Calculated properties

SCAN+rVV10 predicts that Lu3Te2SeH3 in #155 (remark: doubtful) has a mean electron mass of 0.31 electron masses.
r²SCAN gives Cs2Tl3I2Br3 in C2/m a mean electron mass of 0.89 electron masses.
vdW-DF-C09 predicts that HgZnS2 in Pmc21 has a mean electron mass of 0.09 electron masses.
TASK predicts that CdAt2 in #166 (remark: doubtful) has a mean electron mass of 0.20 electron masses.
LDA gives CdK2CsF5 in #71 a mean electron mass of 0.58 electron masses.
LDA gives Hf2ZrS6 in #162 a mean electron mass of 0.58 electron masses.
LDA gives a two-dimensional (2D) nanosheet of Ga4Se3S in #8 (1 monolayer) a mean electron mass of 0.18 electron masses.
HSE06 predicts that B4PAsSb2 in #160 has a mean electron mass of 0.30 electron masses.